First-principles data

With RPBE, we obtain for a coherent epitaxial Ti film on Mg(0001) (remark: the same calculation in r2SCAN+rVV10 missed its lab check on wetting) an energy per atom to add monolayer 1 from the unstrained bulk metal (negative if it wets) of 1.08 eV, an energy per atom to add monolayer 2 from the unstrained bulk metal of -0.19 eV, a change in surface energy from the first monolayer, against the bulk metal of 1.92 J/m², a binding energy per atom of the first monolayer against free atoms (positive if bound) of 3.73 eV and an energy per atom to bury the first monolayer under the substrate's top layer of -0.49 eV.

With rev-vdW-DF2, we obtain for the coherent Ta/ZrN(100) film-substrate system, with Ta strained to the bare substrate (remark: the same calculation in r2SCAN+rVV10 missed its lab check on wetting) an energy per atom to add monolayer 1 from the unstrained bulk metal (negative if it wets) of 1.37 eV, an energy per atom to add monolayer 2 from the unstrained bulk metal of -0.41 eV, an energy per atom to add monolayer 3 from the unstrained bulk metal of -0.29 eV, a change in surface energy from the first monolayer, against the bulk metal of 2.10 J/m² and a binding energy per atom of the first monolayer against free atoms (positive if bound) of 6.89 eV.

Calculations on a coherent epitaxial Re film on Zr(0001) with RPBE (remark: the same calculation in r2SCAN+rVV10 missed its lab check on wetting; the slab's magnetism may be an artefact) yield an energy per atom to add monolayer 1 from the unstrained bulk metal (negative if it wets) of 1.24 eV, an energy per atom to add monolayer 2 from the unstrained bulk metal of 0.71 eV, an energy per atom to add monolayer 3 from the unstrained bulk metal of 0.90 eV, a change in surface energy from the first monolayer, against the bulk metal of 2.16 J/m², a binding energy per atom of the first monolayer against free atoms (positive if bound) of 5.80 eV and an energy per atom to bury the first monolayer under the substrate's top layer of -0.89 eV.

Calculations on a coherent epitaxial Cu film on Rh(110) with RPBE (remark: the same calculation in r2SCAN+rVV10 missed its lab check on wetting) yield an energy per atom to add monolayer 1 from the unstrained bulk metal (negative if it wets) of -0.35 eV, an energy per atom to add monolayer 2 from the unstrained bulk metal of -0.05 eV, an energy per atom to add monolayer 3 from the unstrained bulk metal of 0.04 eV, a change in surface energy from the first monolayer, against the bulk metal of -0.53 J/m², a binding energy per atom of the first monolayer against free atoms (positive if bound) of 3.39 eV and an energy per atom to bury the first monolayer under the substrate's top layer of 0.53 eV.

With GGA-PBEsol, we obtain for a coherent epitaxial Au film on Fe(100) (remark: the same calculation in r2SCAN+rVV10 missed its lab check on wetting) an energy per atom to add monolayer 1 from the unstrained bulk metal (negative if it wets) of -0.71 eV, an energy per atom to add monolayer 2 from the unstrained bulk metal of 0.01 eV, an energy per atom to add monolayer 3 from the unstrained bulk metal of 0.04 eV, a change in surface energy from the first monolayer, against the bulk metal of -1.46 J/m², a binding energy per atom of the first monolayer against free atoms (positive if bound) of 4.44 eV and an energy per atom to bury the first monolayer under the substrate's top layer of 1.23 eV.

Calculations on a coherent epitaxial Zn film on Rh(111) with GGA-PBEsol (remark: the same calculation in r2SCAN+rVV10 missed its lab check on wetting) yield an energy per atom to add monolayer 1 from the unstrained bulk metal (negative if it wets) of -0.85 eV, an energy per atom to add monolayer 2 from the unstrained bulk metal of -0.10 eV, an energy per atom to add monolayer 3 from the unstrained bulk metal of -0.04 eV, a change in surface energy from the first monolayer, against the bulk metal of -2.20 J/m², a binding energy per atom of the first monolayer against free atoms (positive if bound) of 2.43 eV and an energy per atom to bury the first monolayer under the substrate's top layer of 0.27 eV.

Calculations on a coherent epitaxial W film on Zr(0001) with GGA-PBEsol (remark: the same calculation in r2SCAN+rVV10 missed its lab check on wetting; includes a change of the substrate itself) yield an energy per atom to add monolayer 1 from the unstrained bulk metal (negative if it wets) of 1.69 eV, an energy per atom to add monolayer 2 from the unstrained bulk metal of 0.24 eV, a change in surface energy from the first monolayer, against the bulk metal of 3.08 J/m², a binding energy per atom of the first monolayer against free atoms (positive if bound) of 7.45 eV and an energy per atom to bury the first monolayer under the substrate's top layer of -1.03 eV.

With GGA-PBEsol, we obtain for a coherent epitaxial W film on Pt(110) (remark: the same calculation in r2SCAN+rVV10 missed its lab check on wetting) an energy per atom to add monolayer 1 from the unstrained bulk metal (negative if it wets) of 0.36 eV, an energy per atom to add monolayer 2 from the unstrained bulk metal of 0.49 eV, an energy per atom to add monolayer 3 from the unstrained bulk metal of 0.32 eV, a change in surface energy from the first monolayer, against the bulk metal of 0.53 J/m², a binding energy per atom of the first monolayer against free atoms (positive if bound) of 8.79 eV and an energy per atom to bury the first monolayer under the substrate's top layer of -1.21 eV.